BaSrSn2S6 (space group P-6m2, hexagonal)
functional: DFT (PBEsol)
density: 4.389 g/cm^3
nearest-neighbor distance averaged over all atoms: 2.711 Å
lattice parameter a: 6.772 Å
unit cell dimension c: 6.237 Å
⟨d_NN⟩ (Sn site, 6-fold coordination): 2.543 Å

NaBi3 (space group Pm-3m, cubic)
functional: DFT (r2SCAN)
DOS within ~0.2 eV of E_F: 0.546 states/eV per atom

LiCrS2 (space group C2/m, monoclinic), uniaxial [001] strain of +1%
functional: DFT (r2SCAN)
magnetization M: 0.0 μB/atom

ordered Ga0.75Al0.25N (space group Pm, monoclinic), -2.25% biaxial strain parallel to (001)
functional: DFT (PBE)
lattice parameter a: 5.077 Å
lattice constant b: 3.123 Å
unit cell dimension c: 5.610 Å
density: 5.454 g/cm^3
nearest-neighbor distance averaged over all atoms: 1.915 Å
shortest Al nearest-neighbour distance: 1.884 Å

Mo3P (space group I-42m, tetragonal), uniaxial [001] strain of -0.75%
functional: DFT (PBEsol)
mean transverse strain ε_trans: 0.236 %

PbSrSb4O12 (space group P-31m, trigonal)
functional: DFT (PBEsol)
E_form: -1.7 eV/atom

Zn2PbP2 (space group P-4m2, tetragonal)
functional: PET-MAD-S 1.6 (machine-learned potential)
isotropic shear modulus μ (Hill approximation): 5.16 GPa
Hill-averaged Young's modulus: 15.10 GPa
elastic constant C11: 83.05 GPa
elastic constant C12: 73.16 GPa
elastic constant C13: 55.07 GPa
elastic constant C33: 99.99 GPa

Hf2Zr2C3N (space group R-3m, rhombohedral)
functional: PET-OMat-S (machine-learned potential)
remark: without LO-TO splitting
highest optical phonon frequency at Γ: 670 1/cm

SbBr3 (space group C2/m, monoclinic), uniaxial [100] strain of -0.8%
functional: PBE+D3(BJ)
longest Sb bond length in the first coordination shell: 2.832 Å
mean transverse strain ε_trans: 0.214 %

ZrNiSi2 (space group Pmn2_1, orthorhombic), +0.75% biaxial strain parallel to (100)
functional: DFT (PBE)
cell volume per atom: 15 Å3/atom

Sr2ZrHfO6 (space group P4mm)
functional: DFT (PBEsol)
cell volume per atom: 14 Å3/atom

ordered ZnS0.8Se0.2 (space group I-4m2, tetragonal)
functional: PET-OMat-S (machine-learned potential)
E_form: -0.8 eV/atom